First-principles data

formula	symmetry	system	theory	unrelaxed defect formation energy [eV]	total magnetic moment change ΔM [Bohr magnetons]
Sr3(BO3)2	R-3c	neutral O vacancy, O-rich	r2SCAN meta-GGA	6.78	0.0
CaCuFSe	P4/nmm	neutral vacancy on the F sublattice (VF), under fluorine-rich conditions	r2SCAN meta-GGA	6.80	1